Relaxed structures from a DFT study of these cases:
- TiBr4 adsorbed on a full inhibitor layer of butanethiol (bound by BuSH → C4H9S* + ½ H2; 5.6 per nm²) on bare TiN(100)
- the reaction [C4H9S]* + TiBr4 → Br* + [C4H9S]TiBr3 at a full inhibitor layer of butanethiol (bound by BuSH → C4H9S* + ½ H2; 5.6 per nm²) on bare TiN(100)
- TiBr4 adsorbed on a full inhibitor layer of butanethiol (bound by BuSH → C4H9S* + ½ H2; 5.6 per nm²), less one molecule per cell, on bare TiN(100)
- the reaction TiBr4 → TiBr3* + Br* at a full inhibitor layer of butanethiol (bound by BuSH → C4H9S* + ½ H2; 5.6 per nm²), less one molecule per cell, on bare TiN(100)
- the reaction [C4H9S]* + TiBr4 → Br* + [C4H9S]TiBr3 at a full inhibitor layer of butanethiol (bound by BuSH → C4H9S* + ½ H2; 5.6 per nm²), less one molecule per cell, on bare TiN(100)

They can include metastable forms and reference structures, such as a clean host or a free molecule. Learned potentials proposed many of the starting structures, and made any amorphous part.

A slab (Br4C40H90N80S10Ti81), relaxed in r2SCAN+rVV10 with the first 80 atoms held:
305
Lattice="13.3585 0 0 0 13.3585 0 0 0 32.5" pbc="T T F"
N 0 0 6
N 6.679 0 6
Ti 4.676 0.668 6
Ti 11.355 0.668 6
N 2.672 1.336 6
N 9.351 1.336 6
Ti 0.668 2.004 6
Ti 7.347 2.004 6
N 5.343 2.672 6
N 12.023 2.672 6
Ti 3.34 3.34 6
Ti 10.019 3.34 6
N 1.336 4.008 6
N 8.015 4.008 6
Ti 6.011 4.676 6
Ti 12.691 4.676 6
N 4.008 5.343 6
N 10.687 5.343 6
Ti 2.004 6.011 6
Ti 8.683 6.011 6
N 0 6.679 6
N 6.679 6.679 6
Ti 4.676 7.347 6
Ti 11.355 7.347 6
N 2.672 8.015 6
N 9.351 8.015 6
Ti 0.668 8.683 6
Ti 7.347 8.683 6
N 5.343 9.351 6
N 12.023 9.351 6
Ti 3.34 10.019 6
Ti 10.019 10.019 6
N 1.336 10.687 6
N 8.015 10.687 6
Ti 6.011 11.355 6
Ti 12.691 11.355 6
N 4.008 12.023 6
N 10.687 12.023 6
Ti 2.004 12.691 6
Ti 8.683 12.691 6
Ti 0 0 8.112
Ti 6.679 0 8.112
N 4.676 0.668 8.112
N 11.355 0.668 8.112
Ti 2.672 1.336 8.112
Ti 9.351 1.336 8.112
N 0.668 2.004 8.112
N 7.347 2.004 8.112
Ti 5.343 2.672 8.112
Ti 12.023 2.672 8.112
N 3.34 3.34 8.112
N 10.019 3.34 8.112
Ti 1.336 4.008 8.112
Ti 8.015 4.008 8.112
N 6.011 4.676 8.112
N 12.691 4.676 8.112
Ti 4.008 5.343 8.112
Ti 10.687 5.343 8.112
N 2.004 6.011 8.112
N 8.683 6.011 8.112
Ti 0 6.679 8.112
Ti 6.679 6.679 8.112
N 4.676 7.347 8.112
N 11.355 7.347 8.112
Ti 2.672 8.015 8.112
Ti 9.351 8.015 8.112
N 0.668 8.683 8.112
N 7.347 8.683 8.112
Ti 5.343 9.351 8.112
Ti 12.023 9.351 8.112
N 3.34 10.019 8.112
N 10.019 10.019 8.112
Ti 1.336 10.687 8.112
Ti 8.015 10.687 8.112
N 6.011 11.355 8.112
N 12.691 11.355 8.112
Ti 4.008 12.023 8.112
Ti 10.687 12.023 8.112
N 2.004 12.691 8.112
N 8.683 12.691 8.112
Ti 4.662 0.66 10.237
Ti 11.367 0.673 10.224
Ti 0.654 1.996 10.237
Ti 7.359 2.009 10.224
Ti 3.352 3.346 10.225
Ti 10.005 3.332 10.236
Ti 5.997 4.668 10.237
Ti 12.703 4.681 10.224
Ti 1.99 6.004 10.237
Ti 8.696 6.018 10.223
Ti 11.341 7.34 10.236
Ti 4.687 7.353 10.225
Ti 0.681 8.689 10.224
Ti 7.333 8.676 10.237
Ti 3.326 10.011 10.237
Ti 10.031 10.025 10.224
Ti 12.677 11.348 10.237
Ti 6.023 11.361 10.224
Ti 2.016 12.696 10.224
Ti 8.669 12.683 10.237
N 6.673 0.008 10.266
N 2.665 1.344 10.266
N 9.355 1.325 10.269
N 5.347 2.661 10.269
N 12.016 2.68 10.266
N 1.34 3.997 10.269
N 8.009 4.016 10.265
N 10.691 5.333 10.268
N 4.001 5.352 10.267
N 6.683 6.669 10.269
N 13.352 6.688 10.266
N 2.676 8.005 10.269
N 9.345 8.024 10.266
N 12.027 9.341 10.269
N 5.337 9.359 10.267
N 1.33 10.695 10.266
N 8.019 10.677 10.269
N 4.011 12.012 10.269
N 10.68 12.031 10.266
N 0.004 13.348 10.269
N 4.606 0.635 12.293
N 11.414 0.698 12.257
N 0.598 1.971 12.292
N 7.407 2.034 12.256
N 9.95 3.307 12.291
N 3.4 3.37 12.256
N 5.942 4.643 12.292
N 12.75 4.706 12.256
N 1.934 5.978 12.291
N 8.745 6.043 12.252
N 11.286 7.315 12.292
N 4.735 7.377 12.258
N 0.728 8.714 12.255
N 7.279 8.651 12.293
N 3.271 9.986 12.293
N 10.079 10.049 12.255
N 12.622 11.322 12.293
N 6.071 11.385 12.256
N 2.064 12.721 12.256
N 8.614 12.658 12.293
Ti 6.671 0.022 12.376
Ti 9.365 1.313 12.372
Ti 2.664 1.358 12.375
Ti 5.358 2.65 12.372
Ti 12.014 2.694 12.375
Ti 1.35 3.985 12.371
Ti 8.009 4.028 12.373
Ti 10.702 5.322 12.371
Ti 3.999 5.366 12.376
Ti 6.694 6.658 12.37
Ti 13.351 6.702 12.375
Ti 2.686 7.993 12.373
Ti 9.344 8.038 12.375
Ti 12.037 9.329 12.371
Ti 5.336 9.373 12.376
Ti 1.328 10.709 12.375
Ti 8.03 10.665 12.372
Ti 4.022 12.001 12.372
Ti 10.679 12.045 12.376
Ti 0.015 13.336 12.371
S 10.272 0.081 14.512
S 6.264 1.416 14.51
S 2.253 2.752 14.507
S 11.604 4.09 14.507
S 7.612 5.421 14.498
S 3.581 6.759 14.51
S 12.947 8.097 14.508
S 8.944 9.433 14.509
S 4.931 10.766 14.511
S 0.925 12.1 14.509
H 0.071 1.932 15.143
H 5.434 4.598 15.135
H 4.084 0.602 15.16
H 9.422 3.278 15.153
H 1.393 5.956 15.153
H 10.773 7.275 15.168
H 6.765 8.62 15.163
H 2.752 9.952 15.166
H 12.106 11.28 15.162
H 8.092 12.626 15.164
C 5.038 0.752 15.679
C 1.022 2.081 15.667
C 10.376 3.424 15.673
C 6.384 4.752 15.658
C 2.348 6.092 15.673
C 11.73 7.424 15.681
C 7.721 8.764 15.679
C 3.709 10.097 15.681
C 13.062 11.428 15.678
C 9.046 12.773 15.682
H 1.382 1.095 15.97
H 10.733 2.437 15.975
H 6.744 3.769 15.97
H 2.7 5.101 15.968
H 12.094 6.438 15.98
H 8.079 7.776 15.977
H 4.067 9.11 15.98
H 0.064 10.442 15.978
H 9.405 11.787 15.985
H 5.397 13.125 15.985
H 4.448 2.626 16.541
H 0.425 3.949 16.54
H 9.786 5.294 16.546
H 5.805 6.636 16.503
H 8.46 1.287 16.553
H 1.746 7.95 16.564
H 11.147 9.293 16.561
H 7.139 10.632 16.56
H 3.122 11.965 16.56
H 12.473 13.297 16.554
C 6.205 5.678 16.85
C 8.881 0.332 16.884
C 4.869 1.673 16.877
C 0.847 2.995 16.87
C 10.209 4.34 16.876
C 2.191 7.002 16.883
C 11.568 8.337 16.887
C 7.559 9.675 16.886
C 3.548 11.011 16.886
C 12.896 12.343 16.882
H 9.87 0.551 17.304
H 5.857 1.896 17.3
H 1.832 3.215 17.298
H 11.198 4.561 17.295
H 7.185 5.885 17.295
H 3.184 7.238 17.281
H 12.557 8.552 17.307
H 8.548 9.89 17.307
H 4.539 11.233 17.301
H 0.527 12.562 17.301
H 2.998 0.844 17.54
H 12.333 2.159 17.523
H 8.342 3.505 17.543
H 4.313 4.861 17.455
H 5.686 8.849 17.543
H 11.027 11.513 17.549
H 0.351 6.143 17.595
H 9.696 7.51 17.552
H 1.686 10.173 17.563
H 7.01 12.864 17.551
C 13.32 2.377 17.947
C 5.284 5.089 17.91
C 3.985 1.068 17.962
C 9.332 3.727 17.961
C 1.349 6.374 17.988
C 10.687 7.722 17.97
C 6.676 9.059 17.965
C 2.677 10.396 17.975
C 12.018 11.729 17.967
C 8 13.082 17.97
H 0.382 1.411 18.243
H 4.406 0.105 18.27
H 9.755 2.762 18.26
H 5.689 4.13 18.252
H 1.791 5.413 18.275
H 11.104 6.753 18.263
H 7.09 8.088 18.257
H 3.103 9.432 18.274
H 12.438 10.762 18.262
H 8.418 12.115 18.27
H 4.722 6.99 18.805
H 11.448 0.228 18.941
H 7.425 1.585 18.94
H 3.404 2.936 18.915
H 12.743 4.232 18.925
H 8.749 5.584 18.932
H 2.101 12.255 18.945
H 0.786 8.227 18.977
H 10.124 9.579 18.95
H 6.106 10.911 18.951
C 5.09 6.006 19.106
C 7.856 0.613 19.197
C 3.832 1.966 19.183
C 13.174 3.26 19.178
C 9.183 4.615 19.189
C 1.226 7.257 19.223
C 10.549 8.604 19.203
C 6.532 9.936 19.201
C 2.535 11.286 19.203
C 11.876 12.614 19.197
H 0.788 3.445 19.64
H 6.026 6.157 19.648
H 8.827 0.799 19.663
H 4.798 2.157 19.657
H 10.153 4.803 19.658
H 2.205 7.442 19.672
H 11.521 8.781 19.67
H 7.502 10.112 19.673
H 3.508 11.476 19.663
H 12.848 12.797 19.663
H 4.365 5.584 19.805
H 7.21 0.152 19.948
H 3.18 1.512 19.932
H 12.532 2.793 19.928
H 8.537 4.15 19.937
H 5.882 9.467 19.944
H 11.23 12.151 19.946
H 0.6 6.787 19.985
H 9.901 8.141 19.95
H 1.895 10.822 19.956
Br 2.417 4.502 21.925
Br 6.191 3.961 22.124
Br 4.723 7.501 22.456
Ti 4.399 5.234 22.933
Br 4.231 4.956 25.237

A slab (Br4C40H90N80S10Ti81), relaxed in r2SCAN+rVV10 with the first 80 atoms held:
305
Lattice="13.3585 0 0 0 13.3585 0 0 0 32.5" pbc="T T F"
N 0 0 6
N 6.679 0 6
Ti 4.676 0.668 6
Ti 11.355 0.668 6
N 2.672 1.336 6
N 9.351 1.336 6
Ti 0.668 2.004 6
Ti 7.347 2.004 6
N 5.343 2.672 6
N 12.023 2.672 6
Ti 3.34 3.34 6
Ti 10.019 3.34 6
N 1.336 4.008 6
N 8.015 4.008 6
Ti 6.011 4.676 6
Ti 12.691 4.676 6
N 4.008 5.343 6
N 10.687 5.343 6
Ti 2.004 6.011 6
Ti 8.683 6.011 6
N 0 6.679 6
N 6.679 6.679 6
Ti 4.676 7.347 6
Ti 11.355 7.347 6
N 2.672 8.015 6
N 9.351 8.015 6
Ti 0.668 8.683 6
Ti 7.347 8.683 6
N 5.343 9.351 6
N 12.023 9.351 6
Ti 3.34 10.019 6
Ti 10.019 10.019 6
N 1.336 10.687 6
N 8.015 10.687 6
Ti 6.011 11.355 6
Ti 12.691 11.355 6
N 4.008 12.023 6
N 10.687 12.023 6
Ti 2.004 12.691 6
Ti 8.683 12.691 6
Ti 0 0 8.112
Ti 6.679 0 8.112
N 4.676 0.668 8.112
N 11.355 0.668 8.112
Ti 2.672 1.336 8.112
Ti 9.351 1.336 8.112
N 0.668 2.004 8.112
N 7.347 2.004 8.112
Ti 5.343 2.672 8.112
Ti 12.023 2.672 8.112
N 3.34 3.34 8.112
N 10.019 3.34 8.112
Ti 1.336 4.008 8.112
Ti 8.015 4.008 8.112
N 6.011 4.676 8.112
N 12.691 4.676 8.112
Ti 4.008 5.343 8.112
Ti 10.687 5.343 8.112
N 2.004 6.011 8.112
N 8.683 6.011 8.112
Ti 0 6.679 8.112
Ti 6.679 6.679 8.112
N 4.676 7.347 8.112
N 11.355 7.347 8.112
Ti 2.672 8.015 8.112
Ti 9.351 8.015 8.112
N 0.668 8.683 8.112
N 7.347 8.683 8.112
Ti 5.343 9.351 8.112
Ti 12.023 9.351 8.112
N 3.34 10.019 8.112
N 10.019 10.019 8.112
Ti 1.336 10.687 8.112
Ti 8.015 10.687 8.112
N 6.011 11.355 8.112
N 12.691 11.355 8.112
Ti 4.008 12.023 8.112
Ti 10.687 12.023 8.112
N 2.004 12.691 8.112
N 8.683 12.691 8.112
Ti 4.662 0.661 10.234
Ti 11.365 0.673 10.223
Ti 0.654 1.997 10.235
Ti 7.358 2.009 10.222
Ti 3.35 3.345 10.222
Ti 10.006 3.332 10.234
Ti 5.998 4.669 10.234
Ti 12.701 4.681 10.222
Ti 1.99 6.005 10.234
Ti 8.694 6.017 10.222
Ti 11.341 7.341 10.234
Ti 4.686 7.353 10.223
Ti 0.679 8.689 10.222
Ti 7.334 8.677 10.234
Ti 3.327 10.012 10.234
Ti 10.03 10.025 10.223
Ti 12.677 11.349 10.234
Ti 6.022 11.36 10.223
Ti 2.015 12.696 10.222
Ti 8.67 12.684 10.235
N 6.673 0.008 10.266
N 2.665 1.344 10.266
N 9.354 1.326 10.268
N 5.346 2.662 10.268
N 12.016 2.679 10.266
N 1.339 3.998 10.268
N 8.009 4.015 10.265
N 10.69 5.334 10.268
N 4.001 5.351 10.266
N 6.682 6.67 10.268
N 13.352 6.687 10.265
N 2.675 8.006 10.267
N 9.344 8.023 10.265
N 12.026 9.342 10.268
N 5.337 9.359 10.266
N 1.33 10.695 10.266
N 8.018 10.677 10.268
N 4.011 12.013 10.268
N 10.68 12.031 10.266
N 0.003 13.349 10.268
N 4.606 0.636 12.291
N 11.413 0.698 12.259
N 0.599 1.972 12.292
N 7.405 2.034 12.257
N 9.95 3.307 12.291
N 3.397 3.37 12.257
N 5.941 4.643 12.29
N 12.748 4.705 12.258
N 1.933 5.979 12.288
N 8.743 6.042 12.255
N 11.285 7.315 12.29
N 4.734 7.377 12.259
N 0.727 8.714 12.255
N 7.279 8.651 12.292
N 3.271 9.987 12.292
N 10.077 10.049 12.257
N 12.622 11.323 12.293
N 6.069 11.385 12.257
N 2.062 12.721 12.256
N 8.614 12.659 12.292
Ti 6.67 0.022 12.377
Ti 9.364 1.312 12.374
Ti 2.662 1.359 12.376
Ti 5.356 2.649 12.373
Ti 12.012 2.695 12.378
Ti 1.348 3.984 12.373
Ti 8.006 4.028 12.375
Ti 10.7 5.321 12.373
Ti 3.997 5.366 12.375
Ti 6.693 6.656 12.372
Ti 13.348 6.702 12.374
Ti 2.684 7.994 12.373
Ti 9.342 8.038 12.377
Ti 12.035 9.33 12.372
Ti 5.334 9.373 12.377
Ti 1.327 10.709 12.377
Ti 8.028 10.664 12.374
Ti 4.021 11.999 12.373
Ti 10.677 12.046 12.378
Ti 0.013 13.336 12.373
S 10.272 0.083 14.517
S 6.264 1.414 14.511
S 2.259 2.756 14.512
S 11.605 4.093 14.515
S 7.601 5.42 14.503
S 3.572 6.765 14.507
S 12.94 8.105 14.504
S 8.939 9.433 14.514
S 4.937 10.765 14.514
S 0.931 12.106 14.512
H 5.419 4.593 15.122
H 1.376 5.969 15.132
H 4.083 0.603 15.163
H 0.079 1.944 15.168
H 9.425 3.28 15.167
H 10.759 7.3 15.166
H 6.761 8.623 15.177
H 2.759 9.955 15.177
H 12.111 11.296 15.173
H 8.09 12.631 15.17
C 5.039 0.746 15.679
C 1.035 2.09 15.683
C 10.378 3.43 15.686
C 6.364 4.751 15.654
C 2.327 6.106 15.659
C 11.719 7.439 15.676
C 7.721 8.759 15.688
C 3.718 10.094 15.688
C 13.069 11.44 15.686
C 9.046 12.775 15.687
H 1.395 1.103 15.984
H 10.738 2.446 15.994
H 6.724 3.769 15.97
H 2.673 5.116 15.963
H 12.075 6.45 15.974
H 8.079 7.768 15.977
H 4.077 9.104 15.981
H 0.069 10.453 15.986
H 9.403 11.787 15.988
H 5.397 13.116 15.978
H 9.79 5.307 16.548
H 5.774 6.634 16.494
H 1.729 7.973 16.534
H 8.467 1.289 16.562
H 4.456 2.615 16.556
H 0.452 3.961 16.558
H 11.151 9.313 16.555
H 7.147 10.622 16.589
H 3.147 11.961 16.58
H 12.498 13.315 16.562
C 6.169 5.675 16.844
C 8.883 0.332 16.892
C 4.877 1.66 16.884
C 0.873 3.006 16.887
C 10.207 4.352 16.885
C 2.161 7.022 16.862
C 11.57 8.355 16.881
C 7.569 9.661 16.904
C 3.566 11.002 16.899
C 12.91 12.356 16.891
H 9.871 0.544 17.316
H 5.867 1.877 17.304
H 1.862 3.223 17.307
H 11.193 4.57 17.312
H 7.143 5.882 17.303
H 3.15 7.25 17.273
H 12.564 8.567 17.292
H 8.561 9.872 17.32
H 4.559 11.211 17.316
H 0.542 12.564 17.314
H 4.27 4.853 17.426
H 8.332 3.52 17.534
H 11.029 11.546 17.547
H 3.005 0.841 17.557
H 12.36 2.181 17.553
H 0.3 6.191 17.555
H 9.698 7.549 17.573
H 5.7 8.833 17.571
H 1.695 10.18 17.57
H 7.004 12.875 17.551
C 5.236 5.083 17.892
C 3.999 1.048 17.97
C 13.351 2.395 17.971
C 9.315 3.747 17.964
C 1.298 6.405 17.957
C 10.698 7.751 17.975
C 6.694 9.037 17.986
C 2.69 10.384 17.983
C 12.021 11.749 17.969
C 7.995 13.082 17.972
H 5.641 4.126 18.238
H 1.722 5.436 18.243
H 4.413 0.077 18.261
H 0.41 1.427 18.268
H 9.735 2.785 18.278
H 11.108 6.778 18.266
H 7.109 8.063 18.267
H 3.104 9.411 18.268
H 12.428 10.775 18.263
H 8.405 12.11 18.269
H 4.641 6.977 18.784
H 7.442 1.587 18.948
H 12.779 4.253 18.944
H 8.719 5.615 18.907
H 0.76 8.264 18.948
H 11.47 0.25 18.95
H 3.449 2.908 18.955
H 10.167 9.617 18.957
H 6.14 10.883 18.993
H 2.136 12.235 18.98
C 5.027 6 19.087
C 7.857 0.609 19.204
C 3.873 1.932 19.204
C 13.21 3.282 19.201
C 9.148 4.647 19.181
C 1.179 7.285 19.194
C 10.588 8.639 19.206
C 6.565 9.904 19.231
C 2.563 11.259 19.223
C 11.885 12.63 19.203
H 5.97 6.173 19.612
H 8.829 0.779 19.674
H 4.85 2.108 19.66
H 0.824 3.467 19.664
H 10.11 4.843 19.662
H 2.159 7.451 19.651
H 11.571 8.81 19.655
H 7.541 10.071 19.694
H 3.54 11.432 19.682
H 12.858 12.798 19.674
H 4.322 5.568 19.8
H 7.202 0.152 19.949
H 8.49 4.193 19.926
H 0.536 6.824 19.948
H 11.23 12.171 19.947
H 3.232 1.471 19.959
H 12.566 2.819 19.951
H 9.95 8.184 19.966
H 5.923 9.429 19.978
H 1.923 10.79 19.974
Br 7.93 7.171 21.846
Br 5.843 3.988 22.163
Br 4.166 7.454 22.374
Ti 6.074 6.202 22.894
Br 6.396 6.218 25.199

A slab (Br4C40H90N80S10Ti81), relaxed in r2SCAN+rVV10 with the first 80 atoms held:
305
Lattice="13.3585 0 0 0 13.3585 0 0 0 32.5" pbc="T T F"
N 0 0 6
N 6.679 0 6
Ti 4.676 0.668 6
Ti 11.355 0.668 6
N 2.672 1.336 6
N 9.351 1.336 6
Ti 0.668 2.004 6
Ti 7.347 2.004 6
N 5.343 2.672 6
N 12.023 2.672 6
Ti 3.34 3.34 6
Ti 10.019 3.34 6
N 1.336 4.008 6
N 8.015 4.008 6
Ti 6.011 4.676 6
Ti 12.691 4.676 6
N 4.008 5.343 6
N 10.687 5.343 6
Ti 2.004 6.011 6
Ti 8.683 6.011 6
N 0 6.679 6
N 6.679 6.679 6
Ti 4.676 7.347 6
Ti 11.355 7.347 6
N 2.672 8.015 6
N 9.351 8.015 6
Ti 0.668 8.683 6
Ti 7.347 8.683 6
N 5.343 9.351 6
N 12.023 9.351 6
Ti 3.34 10.019 6
Ti 10.019 10.019 6
N 1.336 10.687 6
N 8.015 10.687 6
Ti 6.011 11.355 6
Ti 12.691 11.355 6
N 4.008 12.023 6
N 10.687 12.023 6
Ti 2.004 12.691 6
Ti 8.683 12.691 6
Ti 0 0 8.112
Ti 6.679 0 8.112
N 4.676 0.668 8.112
N 11.355 0.668 8.112
Ti 2.672 1.336 8.112
Ti 9.351 1.336 8.112
N 0.668 2.004 8.112
N 7.347 2.004 8.112
Ti 5.343 2.672 8.112
Ti 12.023 2.672 8.112
N 3.34 3.34 8.112
N 10.019 3.34 8.112
Ti 1.336 4.008 8.112
Ti 8.015 4.008 8.112
N 6.011 4.676 8.112
N 12.691 4.676 8.112
Ti 4.008 5.343 8.112
Ti 10.687 5.343 8.112
N 2.004 6.011 8.112
N 8.683 6.011 8.112
Ti 0 6.679 8.112
Ti 6.679 6.679 8.112
N 4.676 7.347 8.112
N 11.355 7.347 8.112
Ti 2.672 8.015 8.112
Ti 9.351 8.015 8.112
N 0.668 8.683 8.112
N 7.347 8.683 8.112
Ti 5.343 9.351 8.112
Ti 12.023 9.351 8.112
N 3.34 10.019 8.112
N 10.019 10.019 8.112
Ti 1.336 10.687 8.112
Ti 8.015 10.687 8.112
N 6.011 11.355 8.112
N 12.691 11.355 8.112
Ti 4.008 12.023 8.112
Ti 10.687 12.023 8.112
N 2.004 12.691 8.112
N 8.683 12.691 8.112
N 6.685 -0.001 10.242
Ti 4.678 0.647 10.226
Ti 11.381 0.676 10.239
Ti 7.373 1.983 10.223
Ti 3.336 3.34 10.226
N 1.326 4.002 10.248
Ti 6.023 4.66 10.201
N 4.008 5.339 10.248
Ti 1.989 5.988 10.206
Ti 8.698 5.998 10.231
N 6.673 6.672 10.247
Ti 4.657 7.341 10.189
Ti 11.356 7.347 10.234
N 2.653 8.02 10.246
Ti 0.628 8.699 10.224
Ti 7.326 8.686 10.214
N 5.325 9.363 10.243
Ti 3.322 10.043 10.219
Ti 10.043 10.018 10.218
Ti 6.023 11.378 10.218
Ti 12.682 11.352 10.22
Ti 2.013 12.714 10.222
Ti 8.673 12.676 10.227
N 0.011 -0.001 10.292
N 2.683 1.339 10.265
N 9.369 1.327 10.283
Ti 0.68 2.003 10.252
N 5.354 2.659 10.268
N 12.029 2.678 10.287
Ti 10.024 3.343 10.264
N 8.025 3.998 10.266
N 10.697 5.342 10.285
N 13.352 6.672 10.263
N 9.338 8.015 10.264
N 12.013 9.35 10.257
N 1.326 10.699 10.269
N 8.018 10.673 10.264
N 4.012 12.017 10.282
N 10.684 12.028 10.251
Ti 12.686 4.671 10.448
N 5.993 4.664 12.224
N 2.029 6.013 12.239
N 4.651 7.391 12.226
Ti 2.67 8.018 12.237
N 7.226 8.641 12.225
N 10.026 10.046 12.25
N 12.642 11.352 12.243
N 2.063 12.713 12.239
N 4.712 0.65 12.267
N 11.402 0.662 12.26
Ti 9.354 1.278 12.342
N 7.382 1.972 12.262
Ti 5.361 2.682 12.295
N 3.401 3.35 12.268
Ti 1.402 3.987 12.346
N 8.652 6.033 12.317
Ti 6.631 6.663 12.263
N 11.337 7.369 12.292
N 0.666 8.734 12.289
Ti 5.316 9.362 12.337
N 3.247 10 12.273
Ti 8.017 10.643 12.349
N 6.068 11.381 12.252
N 8.651 12.64 12.259
N 0.715 1.965 12.356
N 9.995 3.329 12.412
Ti 4.016 5.367 12.438
Ti 10.649 5.375 12.409
Ti 0.034 6.728 12.369
Ti 9.316 8.017 12.361
Ti 1.305 10.697 12.388
Ti 4.023 11.985 12.41
Ti 10.694 12.037 12.417
Ti 0.048 13.338 12.42
Ti 2.727 1.308 12.53
Ti 11.997 2.659 12.452
Ti 8.016 3.987 12.468
Ti 11.97 9.37 12.548
Ti 6.689 13.35 12.521
N 12.712 4.698 12.565
S 8.702 9.128 14.466
S 4.948 10.608 14.481
S 4.48 6.308 14.611
S 1.105 12.132 14.593
S 10.481 13.028 14.594
S 7.097 4.091 14.654
Ti 12.868 4.754 14.668
S 6.965 0.604 14.773
S 3.602 1.267 14.757
Br 1.85 3.962 14.793
S 12.009 9.416 14.777
S 12.257 2.462 14.918
Br 0.675 7.033 14.857
H 6.446 8.357 14.875
Br 10.569 5.79 14.996
H 2.716 9.976 15.139
H 7.655 7.137 15.302
C 7.415 8.205 15.356
H 8.48 11.957 15.368
H 3.913 8.738 15.555
C 3.716 9.813 15.556
H 9.903 10.975 15.614
H 9.198 3.703 15.703
C 9.511 11.981 15.721
H 1.462 1.418 15.89
H 4.325 4.28 15.946
H 12.5 11.818 15.939
H 10.231 1.81 16.028
H 5.179 12.928 15.962
C 8.175 3.647 16.05
H 0.313 10.521 16.15
C 0.2 11.604 16.101
C 2.493 1.261 16.214
C 4.488 5.338 16.153
C 6.207 13.165 16.232
H 7.962 2.612 16.32
H 10.37 8.644 16.304
C 11.129 2.326 16.362
C 11.343 9.116 16.444
H 6.726 12.227 16.439
H 2.572 0.226 16.544
H 5.512 5.437 16.51
H 10.898 3.339 16.676
H 8.019 5.628 16.837
C 7.376 8.692 16.798
H 7.169 9.768 16.789
H 11.186 10.118 16.852
H 3.595 11.46 16.928
H 5.905 1.75 17.043
H 2.5 5.56 16.987
C 3.816 10.387 16.962
H 12.026 0.559 17.091
H 3.491 6.986 17.087
H 12.324 7.294 17.058
H 2.517 3.207 17.172
C 7.944 4.602 17.211
C 3.521 5.898 17.184
H 8.37 8.575 17.245
C 9.618 12.444 17.162
H 9.165 0.076 17.27
Br 13.076 4.812 17.287
H 5.357 8.105 17.258
H 4.85 10.302 17.312
C 6.238 0.774 17.41
C 2.85 2.188 17.376
C 12.219 8.325 17.391
H 13.229 8.746 17.427
C 0.668 12.222 17.41
H 10.674 12.568 17.406
H 0.546 13.301 17.381
C 11.847 1.569 17.458
H 3.933 2.233 17.512
H 12.82 2.038 17.61
H 6.92 4.478 17.585
H 1.853 9.788 17.59
H 1.732 12.034 17.563
H 6.56 6.907 17.666
C 6.359 7.98 17.676
H 7.265 0.911 17.769
H 3.093 8.616 17.934
C 2.884 9.687 17.942
H 9.347 10.457 17.94
H 9.942 4.586 18.008
H 7.919 11.45 18.033
H 4.359 0.069 18.163
C 9.002 11.47 18.162
C 8.919 4.439 18.368
H 12.173 11.704 18.37
H 1.102 1.651 18.491
C 5.337 0.345 18.569
H 10.005 1.649 18.596
C 3.925 5.528 18.608
C 13.244 11.655 18.595
C 2.178 1.705 18.662
H 3.952 4.439 18.7
H 0.113 10.591 18.71
C 11.078 1.548 18.789
H 8.866 3.418 18.759
H 4.947 5.873 18.799
H 10.643 7.814 18.765
C 11.605 8.34 18.791
H 5.98 11.649 18.839
H 2.497 0.681 18.879
H 8.72 6.459 19.112
C 6.404 8.487 19.112
H 11.382 9.372 19.089
H 11.195 0.563 19.248
H 5.162 1.215 19.211
H 6.214 9.561 19.158
H 11.429 3.616 19.376
H 1.943 5.855 19.424
C 3.018 10.214 19.363
H 2.924 11.302 19.388
C 5.864 12.563 19.422
C 8.637 5.435 19.485
C 2.98 6.117 19.648
H 12.729 6.654 19.553
H 7.387 8.312 19.557
C 9.339 11.802 19.609
H 2.009 3.583 19.722
H 3.044 7.208 19.663
H 5.66 7.989 19.738
H 13.263 0.081 19.835
C 11.528 2.61 19.784
C 12.519 7.691 19.822
H 3.994 9.963 19.781
H 10.411 11.701 19.797
C 2.419 2.584 19.878
H 7.626 5.312 19.883
H 0.118 8.217 19.876
C 0.151 12.379 19.91
H 6.834 12.811 19.855
H 9.062 12.828 19.862
H 12.582 2.476 20.042
H 2.254 9.796 20.022
H 3.484 2.688 20.102
H 1.2 12.308 20.202
H 5.178 12.339 20.242
H 9.343 5.323 20.31
H 8.817 11.133 20.297
H 10.946 2.552 20.707
H 3.212 5.758 20.653
H 12.913 11.953 20.719
H 1.936 2.16 20.761
H 12.072 7.705 20.818
